First-principles data

Rh9TaSc2 [#123], neutral rhodium vacancy defect (VRh) (site 4 of 4), 48-atom supercell / r²SCAN / average outward breathing displacement of the defect's nearest neighbours -0.025 Å / largest host-atom relaxation distance 0.102 Å
Cu2SrO2 [#141], phosphorus at the oxygen position (PO), 1 of 20 replaced / r2SCAN+rVV10 / net spin magnetization integrated over the cell 1 μB / maximum atom-resolved spin moment 0.180 μB
GaIn7Se8, neutral selenium on the indium site (SeIn) (site 1 of 3) in a sheet, relative to the pure elements, supercell of 32 atoms / r²SCAN / energy of formation 2.48 eV
Ti4C2SSe [#187], chlorine at the sulfur position (ClS), 1 of 4 replaced / LDA / electronic DOS in a window of about ±0.4 eV centered on the Fermi energy 0.359 states/eV per atom
Pd3RhSc4 (110) surface [#123], 6.8 Å thick film / PBEsol (remark: doubtful) / electronic DOS in a window of about ±0.2 eV centered on the Fermi energy 0.690 states/eV per atom
In5Ga3As8 [P3m1], Si substituting for Ga, 1 in 6 / r²SCAN / computed energy separation between the highest filled and lowest empty states 0.000 eV
In5RbS8 [#12], selenium at the sulfur position (SeS) (site 4 of 4), 1 of 16 replaced / MACE-MPA-0 (machine-learned potential) / energy of substitution 0.07 eV
indium monotelluride [#225], bismuth at the indium position (BiIn), 1 of 16 replaced / r²SCAN / electronic DOS in a window of about ±0.4 eV centered on the Fermi energy 0.436 states/eV per atom